DFT results

crystal & system & theory & result \\
\hline
third TS of the aqueous Sn(OH)₃-OSn(OH)₃ + H₃PO₄ reaction (Sn-O bond-breaking pathway, cluster model of SnO₂) & 1 further explicit water, etchant at 1 mol/L, a path on which the metal first binds the new group; at this point: Sn-O breaks & ωB97M-V/SMD//B3LYP-D4 & WBI of the Sn–O bond to the leaving group 0.04; partial charge on the central Sn from IAO population analysis 2.04 e; charge of the departing O atom in the intrinsic atomic orbital basis -0.89 e \\
second transition state for breaking the Sn-O bond between SnF₃ and OSi(OH)₃ with H₃PO₄ in water, in a cluster model of tin silicate & 3 further explicit waters, etchant at 1 mol/L, a path on which the metal first binds the new group; at this point: H transfer & ωB97M-V/SMD//B3LYP-D4 & WBI of the Sn–O bond to the leaving group 0.38; partial charge on the central Sn from IAO population analysis 2.10 e; charge of the departing O atom in the intrinsic atomic orbital basis -0.92 e \\
TS for Sn-O bond rupture in Sn(OH)F₂-OSn(OH)₃ (cluster model of SnO₂) by aqueous OH⁻ & 3 further explicit waters, etchant at 1 mol/L, hydrolysis; at this point: Sn-O breaks & ωB97M-V/SMD//B3LYP-D4 & WBI of the Sn–O bond to the leaving group 0.05; partial charge on the central Sn from IAO population analysis 2.03 e; charge of the departing O atom in the intrinsic atomic orbital basis -0.91 e \\
the second transition state in the aqueous cleavage of the Sn-O bond of Sn(OH)-OSnOH (a cluster model of SnO) by HF2⁻ & 3 further explicit waters, etchant at 1 mol/L, a path on which the metal first binds the new group; at this point: Sn-F forms and Sn-O breaks & ωB97M-V/SMD//B3LYP-D4 & WBI of the Sn–O bond to the leaving group 0.49; partial charge on the central Sn from IAO population analysis 1.15 e; charge of the departing O atom in the intrinsic atomic orbital basis -0.89 e; Wiberg bond index of the forming Sn–F bond 0.08 \\